DFT results

Q: What does AM05 give for Cd5ZnS5Se (space group Cm) (remark: doubtful: it includes the strain energy of another functional's geometry)?
A: The ΔHf is -0.59 eV atom⁻¹.

Q: What does PBEsol give for GaIn3Zn4Zr8 (space group Immm)?
A: The ΔHf is -0.35 eV atom⁻¹.

Q: What does PBEsol give for Ga2Pd4LaCa (space group P-6m2)?
A: The ΔHf is -0.77 eV atom⁻¹.

Q: What does PBEsol give for Cu4PdAg7Ta4 (space group I4mm)?
A: The ΔHf is 0.15 eV atom⁻¹.

Q: What does optB88-vdW give for Ag4ScLuO8 (space group I-4) (remark: doubtful: it includes the strain energy of another functional's geometry)?
A: The ΔHf is -1.54 eV atom⁻¹.

Q: What does HSE06 give for Ge5As (space group C2/m)?
A: The ΔHf is 0.31 eV atom⁻¹.

Q: What does PBEsol give for W3Ta5 (space group Im-3m)?
A: The ΔHf is -0.06 eV atom⁻¹.

Task: estimate the PBEsol result for Fe9Ge (space group C2/m).
Answer: ΔHf -0.06 eV atom⁻¹

Task: estimate the rVV10 result for In2AlGa5Te4S4 (space group Cm).
Answer: ΔHf -0.46 eV atom⁻¹

Q: What does HSE06 give for AlGa5N5As (space group P3)?
A: The ΔHf is -0.52 eV atom⁻¹.

Task: estimate the r2SCAN+rVV10 result for Hf4ZrS5Se5 (space group Cm) (remark: doubtful: it includes the strain energy of another functional's geometry).
Answer: ΔHf -1.71 eV atom⁻¹

Q: What does PET-OMAD-S (machine-learned potential) give for LaC8 (space group P6/mmm)?
A: The ΔHf is -0.03 eV atom⁻¹.